DFT results

Compound	Case	Theory	Combined contribution of all aluminum atoms to the net spin magnetisation [electrons]	Combined contribution of all nitrogen atoms to the net spin magnetisation [electrons]	Combined contribution of all sulfur atoms to the net spin magnetisation [electrons]	Combined contribution of all zirconium atoms to the net spin magnetisation [electrons]
aluminium nitride (AlN)	S atom occupying a N lattice site paired with a Zr atom occupying an Al lattice site, q = +1, S = 1/2, approximate Cs symmetry	HSE06	0.17	0.18	0.07	0.58